{"formula": "Ca2TeO", "sg": "P4/mmm, No. 123", "xc": "RPA@r2SCAN", "remark": "doubtful: the cell and its end members may not have kept one structure", "E_mix (ref. CaO and CaTe, both Fm-3m) [meV atom⁻¹]": 725.9}